DFT results

crystal, system, theory, remark, "FM slab spin moment difference, coated minus uncoated [μB per molecule]"
clean Co(0001), "ordered monolayer of the carboxylic acid C7HF5O2 (R-COOH → RCOO* + ½ H2, R = pentafluorophenyl), grafting density 2.72 molecules/nm², 1 per simulation cell", BEEF-vdW on rev-vdW-DF2 geometries, not checked against measurements; uncertain by about 0.2 μB, 0.0